{"formula": "CuIn", "sg": "#164", "case": "on the lattice of AuIn", "xc": "DFT (r2SCAN)", "density of states within about 0.2 eV of the Fermi level [states/eV per atom]": 0.394}
{"formula": "CoFe3Pd3", "sg": "#107", "xc": "DFT (LDA)", "density of states within about 0.2 eV of the Fermi level [states/eV per atom]": 0.858, "spin polarisation near the Fermi level [%]": -52.75, "largest spin moment on one atom [μB]": 2.758}
{"formula": "Ag2HgSn", "sg": "F-43m", "xc": "DFT (PBE)", "density of states within about 0.2 eV of the Fermi level [states/eV per atom]": 0.405, "mean Fermi velocity [10⁵ m/s]": 9.961}
{"formula": "L12 Ir3Nb", "case": "at 7.5 GPa", "xc": "RPBE", "density of states within about 0.2 eV of the Fermi level [states/eV per atom]": 0.389, "mean Fermi velocity [10⁵ m/s]": 6.185}